gaseous HfEtCl3⁺, doublet, cation of: trichloro(ethyl)hafnium | ωB97X-D3(BJ) | charge on the Hf atom from Hirshfeld population analysis (HPA): 0.77 e | Hirshfeld partial charge on the ethyl (Et) ligand: 0.45 e | Hirshfeld net atomic charge on each chlorine: -0.07 e | Hirshfeld ρ_s(Hf): 0.18 | Hirshfeld-integrated spin density on the ethyl moiety: 0.79 | Hirshfeld spin density on each chlorine atom: 0.01
the sixth transition state in the aqueous cleavage of the Si-N bond of Si(NH2)2F-NHSiH3 (a cluster model of silicon nitride) by water (helped by HF), 3 further explicit waters, etchant at 1 mol/L, associative path; at this point: 2 H transfers | ωB97M-V/SMD//B3LYP-D4 | WBI of the Si–N bond to the leaving group: 0.56 | IAO-derived charge of the silicon center: 1.81 e | net atomic charge of the leaving N from IAO population analysis: -1.09 e
reaction Ru(CH₂CHCH₂)* + O* → Ru(CH₂CCH₂)* + OH* on the Ru(0001) surface | rev-vdW-DF2 (remark: this method puts whole depositions too far uphill) | energy change of the surface reaction, each species adsorbed on its own: 0.60 eV
O3 adsorbed on α-cristobalite SiO2(101) with 4.9 Si-CH3 per nm², coverage 0.61 per nm², intact | r²SCAN+rVV10 (remark: not checked against measurements; at best metastable, as a reacted form is lower in r2SCAN+rVV10) | adsorption energy, negative when adsorption is favourable: -0.24 eV
Si(CH3)2 adsorbed on Co(0001) | r²SCAN+rVV10//rev-vdW-DF2 (remark: the same calculation in rev-vdW-DF2 missed its lab check) | ΔE_form with CH₄, SiH₄ and H₂ gases as the energy reference: -0.48 eV
vacuum-separated HfO₂ (011) slab containing 8 cation planes and constructed from the non-centrosymmetric orthorhombic structure (space group Pca2_1), polar axis c, 1×2 cell, with 1 × (OH⁻ added on the positive face and H⁺ added on the negative face) per 74 Å² cell | r²SCAN+rVV10 (remark: not checked against measurements; sensitive to the arrangement of H) | vacuum level (VL) offset of the +P face with respect to the −P face: -0.52 eV
one W atom on free-standing monolayer 1T-PtS2 with one S vacancy in the upper face | HSE06+rVV10 on r²SCAN+rVV10 geometries (remark: not checked against measurements; a trap on the path costs more to leave; from below, a trap on the path costs more to leave; assumes that the spin changes freely) | top-to-bottom penetration barrier (E_b) from the as-landed adsorbed state: 2.72 eV | activation energy for passing through the sheet from below, starting from the landing site: 0.34 eV
amorphous 1:3:2 indium-gallium-zinc oxide, Ga atom (bonded to 4 O; 1.73 Å from the defect) at an O vacancy (charge +2; the missing O was bonded to 3 Ga; nearest metals Ga at 1.7 Å, Ga at 1.9 Å, Zn at 3.1 Å, Zn at 3.3 Å and Ga at 3.4 Å) | LAK on r²SCAN geometries (remark: such values missed their lab check; a learned potential made the glass; includes a lasting rearrangement of the glass) | ⁷¹Ga QCC (C_Q): 19.5 MHz
clean Si(001)-(2×1) surface, gain peak (mostly the antisymmetric Si-H stretch of SiH2 bonded to Si) in the infrared difference spectrum (after less before, reacting groups only, field normal to the surface, 20 cm-1 line width) of the step Si2H6(g) → Si2H5* + H* (at the two atoms of one dimer (bare Si and bare Si)), 2.4 nm² cell | r²SCAN+rVV10 (remark: the product may have lower forms) | vibrational frequency in the harmonic approximation: 2217 cm^-1
amorphous InGaZnO4, O atom (neighbours Zn at 1.94 Å (which has 5 O), Ga at 2.00 Å (5 O), Zn at 2.05 Å (4 O), In at 2.11 Å (6 O); 2.43 Å from the defect) at interstitial H (charge -1; as H on metal; nearest metals Zn at 1.7 Å, Ga at 1.9 Å, In at 3.0 Å, In at 3.3 Å and Zn at 3.4 Å) | LAK ΔSCF on r²SCAN geometries (remark: not checked against measurements; a learned potential made the glass; usually not the lowest form at this charge; without the cell's charged background, about 0.2 eV higher per unit of positive charge) | O 1s BE shift vs. mean O BE of the defect-free film: -0.57 eV
B2 AuZn (Pm-3m), r2SCAN structure | LAK + Boltzmann transport with a constant mean free path (remark: the same calculation in r2SCAN missed its lab check; the lattice has imaginary phonons at 295 K in one or more functionals) | low-field ordinary Hall constant at 295 K (positive if hole-like): 0.424 ×10⁻¹⁰ m³/C
process MoF₄(OH)(g) + e⁻ → MoF₃(OH)(g) + F⁺(g) + 2e⁻ | ωB97M-V//ωB97X-D3(BJ) (remark: not checked against measurements) | thermochemical threshold at 0 K: 21.67 eV
reaction 3 Rh(acac)(CO)2(g) + 8 SiH2I2(g) → Rh3Si4(s) + 4 SiI4(g) + 3 CH3CCH(g) + 3 CH2CO(g) + 6 CO(g) + 13/2 H2(g) + 3 H2O(g), acac: acetylacetonate | rev-vdW-DF2 (remark: this method missed its lab check, putting depositions too far uphill) | reaction energy from total electronic energies: 7.78 eV | ΔG_rxn (200 °C, each gas at 1 bar): -2.41 eV | ΔG_rxn (300 °C, each gas at 1 bar): -4.33 eV | ΔG_rxn (400 °C, each gas at 1 bar): -6.24 eV
α-AlF3(01-12) with one added AlF3 unit, added Al atom (originally bonded to 5 F) carrying 2 I (the surface has 2 F fewer), 1.92 nm² cell | r²SCAN+rVV10 (remark: a state may be metastable) | QTAIM charge of the Al atom: 2.47 e | total Bader charge on the ligands: -1.41 e | Δz of the Al atom (positive outward): 0.25 angstrom | length of the shortest bond between Al and a surface atom: 1.80 angstrom | number of surface atoms still bonded to the Al atom: 3
the Σ5 (430)/(100)[001] asymmetric tilt grain boundary in bcc Ta | PBEsol (remark: not checked against measurements) | W_sep: 4.03 J/m^2
polar orthorhombic Hf₀.₅Zr₀.₅O₂ (space group 29) with cation-site La at 6.25% and compensating O vacancies on 1.56% of the O sublattice, (001) film at -3% biaxial strain, one quasi-random Hf15Zr15La2O63 cell | LDA (remark: not checked against measurements) | cell length a: 5.068 angstrom | b-axis lattice constant: 4.872 angstrom | c-axis lattice parameter: 5.178 angstrom
TaIrTe₄ (tantalum iridium telluride) (Pmn2₁, #31), r2SCAN structure, axes a < b < c | r²SCAN + SOC (remark: without dispersion, so weakly bound layers or chains may lie too far apart; its Fermi surface is small, so slight doping could change this greatly) | ballistic conductance per unit area across the (001) plane: 0.0105 ×10¹⁵ S/m² | ballistic conductance per unit area across the (100) plane: 0.0452 ×10¹⁵ S/m² | ballistic conductance per unit area across the (010) plane: 0.00612 ×10¹⁵ S/m² | ballistic conductance per unit area across the (110) plane: 0.0433 ×10¹⁵ S/m² | ballistic conductance per unit area across the (101) plane: 0.0438 ×10¹⁵ S/m² | ballistic conductance per unit area across the (011) plane: 0.00865 ×10¹⁵ S/m²
the gas-phase dissociation SiMe2F(NHSiMe3) → SiMeF(NHSiMe3) + CH3 | B2GP-PLYP-D3(BJ)//ωB97X-D3(BJ) (remark: not checked against measurements) | energy required to break the bond at T = 0 K: 3.98 eV
interfacial Co in the Mo(110)/Ta-TaN(0001) coincidence interface (Ta-terminated TaN, WC structure type), one solute atom per 1.05 nm², matched at 15:14 surface cells, rotated by 0.4°, TaN strained by 1.4% and -0.7% | RPBE (remark: the same calculation in r2SCAN missed its lab check; an idealized interface, with no sites tried inside the TaN) | Rice-Wang ΔW_sep per solute, solute retained on the cleaved Mo surface (< 0 embrittling): -0.22 eV
GaN (gallium nitride), N vacancy, net spin 1 μB at charge +2 and 0 μB at charge +1 | DD-r²SCAN (remark: one charge is never the lowest (negative U); such values missed their lab check) | PL FWHM (0 K, electron capture, initial charge +2): 0.42 eV
CF2 adsorbed on bare Ir(111), coverage 0.98 per nm², intact | vdW-DF2 | minimum C-Ir distance between adsorbate C and surface Ir: 2.10 angstrom
bare Cu(111) surface, Ge atom (bonded to 3 H, and to 3 Cu of the surface; one of 2 alike) of intact adsorbed Ge2H6, coverage 1.14 per nm² | PBEsol ΔSCF on r²SCAN+rVV10 geometries (remark: not checked against measurements; partly dissociated, with a bond stretched by over 18%; a 3p hole stands in for the 3d one; at best metastable, as a reacted form is lower) | Ge 3d5/2 binding energy shift with respect to Ge bound to 3 H and another Ge in gaseous Ge₂H₆ (adsorbate-free surface's work function added): -1.99 eV
ZnS (F-43m), cleavage on the (110) plane, cut between atomic planes 1.91 Å apart, with Zn and S outermost on both sides | r2SCAN (remark: not checked against measurements) | relaxed W_sep (1×1 cell, total for the two surfaces): 1.105 J/m^2 | ideal work of separation W_sep to create two unrelaxed surfaces: 1.893 J/m^2 | σ_max of the rigid traction–separation curve: 13.6 GPa | opening δ at σ_max: 0.51 angstrom | unrelaxed cleavage energy per broken bond: 1.22 eV
elementary step CH₃CHC(C)O* + * → CH₂CHC(C)O* + H* on Mo(321) | rev-vdW-DF2 | d(C–H) at the transition state for the bond being cleaved: 1.59 angstrom | imaginary frequency of the transition state (magnitude, rigid slab): 822 cm^-1 | q_Bader(ads) at the TS: -1.95 e | ZPE(TS) − ZPE(reactant state): -0.15 eV